Calculated properties

At the r2SCAN+rVV10 level, the reaction La-O + NH3 → La-NH2 + H-O of one molecule with one La-O bond in vitreous La₂O₃ (at one 2.55 Å bond picked for a low transition state, with the attacked La bonded to 6 O, and the leaving O to 4 La at angles of 89°, 94° and 122° to the bond, with the molecule beside it, before it reacts) (remark: a learned potential made the glass; other bonds change too) shows a Bader charge on the attacked La atom of 2.06 e, a partial charge (Bader) on the leaving O of -1.38 e, a Bader effective charge of the N atom originating from the molecule of -1.42 e and a Bader charge on the transferred H atom of 0.46 e.
At the r2SCAN+rVV10 level, the reaction La-O + CH3OH → La-OCH3 + H-O of one molecule with one La-O bond in vitreous LaAlO₃ (at one 2.79 Å bond picked for a low transition state, with the attacked La bonded to 6 O, and the leaving O to 4 La at angles of 87°, 127° and 130° to the bond, in the product) (remark: a learned potential made the glass; other bonds change too; the molecule falls apart with no barrier; the attacked bond doesn't fully break) shows a Bader charge on the attacked La atom of 2.12 e, a partial charge (Bader) on the leaving O of -1.38 e, a Bader effective charge of the O atom originating from the molecule of -1.35 e and a Bader charge on the transferred H atom of 0.62 e.